First-principles data

* SnCu2PS4F (#4): r2SCAN+rVV10 formation energy -0.7 eV/atom
* TiSc2SrS6 (#15): r2SCAN formation energy -2.1 eV/atom
* Au3RhSb2 (#14): r2SCAN+rVV10 formation energy -0.2 eV/atom
* MoGeBi (Pnma): r2SCAN+rVV10 formation energy 0.3 eV/atom
* Cr8InCd3AsS15 (#6): r2SCAN formation energy -1.0 eV/atom
* nickel oxide (NiO) (#194): HSE06 formation energy -1.5 eV/atom; vs observed: NiO (Fm-3m): formation enthalpy -239.7 kJ/mol (298.15 K)
* BaB2C2 (#140): r2SCAN+rVV10 formation energy -0.3 eV/atom
* W10O3N15 (#156): HSE06 formation energy -0.6 eV/atom
* V3AsSe3 (Cm): r2SCAN+rVV10 formation energy -0.9 eV/atom
* Cs4NaPbNS3 (P21/c): r2SCAN formation energy -1.0 eV/atom
* CrCuSrF6 (#4): r2SCAN+U formation energy -3.0 eV/atom
* RuMg (#1): r2SCAN formation energy -0.1 eV/atom
* CrCaSb (#129): r2SCAN+rVV10 formation energy -0.7 eV/atom
* CaC2As2 (#2): r2SCAN formation energy -0.5 eV/atom
* Mn3Fe3Sc4Cr2O18 (P31m): r2SCAN+U formation energy -2.6 eV/atom
* Fe2CuCa3O7 (#26): r2SCAN+U formation energy -2.3 eV/atom